DFT results

clean copper (111) surface, reaction C8H17S* + H2O → OctSH + OH* at a full inhibitor layer of 1-octanethiol (bound by OctSH → C8H17S* + ½ H2; 6.1 per nm²), 1.48 nm² cell by RPBE//r²SCAN+rVV10 (remark: r2SCAN+rVV10 missed its lab check on layers' densities and losses) → reaction energy from the separated reactants to the adsorbed products 1.80 eV, E(separated products) − E(separated reactants) -0.66 eV, reaction energy from the separated reactants to the separated products, with the surface annealed -0.91 eV, reaction energy for desorption of the gaseous product -2.46 eV
OH-terminated amorphous HfO2 (6.7 OH nm⁻²), reaction O-[C6H12BO2]* + Hf(NMe2)4 → O-Hf(NMe2)3* + [C6H12BO2]NMe2 (Hf(NMe2)4 = tetrakis(dimethylamido)hafnium) at a full inhibitor layer of pinacolborane (bound by HBpin + H* → BC6H12O2* + H2; 3.3 per nm²), less one molecule per cell,, 1.19 nm² cell by optB88-vdW//r²SCAN+rVV10 (remark: not checked against measurements; one patch of a glass that a learned potential made) → reaction energy from the separated reactants to the adsorbed products -0.15 eV, E(separated products) − E(separated reactants) -0.11 eV
Ru(0001), with a quarter layer of O in hcp hollows (2×2), reaction Ru(EtCp)2 → C14H17Ru* + H* (by C-H scission, with the H going to the surface's O; Ru(EtCp)2 = bis(ethylcyclopentadienyl)ruthenium) at a full inhibitor layer of (dimethylamino)trimethylsilane (bound by SiMe3(NMe2) → SiC3H9* + C2H6N*; 1.1 per nm²), 1.76 nm² cell by optB88-vdW//r²SCAN+rVV10 (remark: not checked against measurements; the inhibitors move aside, over an unknown barrier) → reaction energy from the separated reactants to the adsorbed products 0.77 eV
α-cristobalite SiO2(101) surface with 4.9 OCH3 groups per nm², reaction OMe* + MoOCl4 → Cl* + MoOCl3(OMe), 1.63 nm² cell by optB88-vdW//r²SCAN+rVV10 (remark: not checked against measurements) → reaction energy from the separated reactants to the adsorbed products -0.42 eV, E(separated products) − E(separated reactants) 0.11 eV, reaction energy for desorption of the gaseous product 0.53 eV
bare TiN(100), reaction Hf(OtBu)4 → Hf(OtBu)3* + OtBu* (Hf(OtBu)4 = tetrakis(tert-butoxo)hafnium), 1.78 nm² cell by rev-vdW-DF2//r²SCAN+rVV10 (remark: not checked against measurements) → reaction energy from the separated reactants to the adsorbed products -2.04 eV
bare W(110), reaction C8H20NSi* → CH2* + C7H18NSi* at a full inhibitor layer of butyl(dimethylamino)dimethylsilane (bound by SiMe2(nBu)(NMe2) → SiC8H20N* + ½ H2; 2.0 per nm²), 1.48 nm² cell by RPBE//r²SCAN+rVV10 (remark: r2SCAN+rVV10 missed its lab check on layers' densities and losses; the products may lie far above their lowest places) → ΔE_rxn to the adsorbed products -0.83 eV